Mo₂V₂O₁₁ (P1, triclinic) was studied in r²SCAN+rVV10, where its density equals 4.08 g/cm³ and its cohesive energy equals 5.81 eV/atom.

Within r²SCAN, the (311) surface of Rh₅Sc₃B₂ (P4/mbm, tetragonal) is found to have a surface energy of 2.10 J/m².

Within r²SCAN+U, NiZnBa₂O₅ (Pmc2₁, orthorhombic) is found to have a volume of 14.7 Å³ per atom.

Hf₃ScC₄ (Pm-3m, cubic) was studied in r²SCAN, where its bulk modulus equals 224 GPa.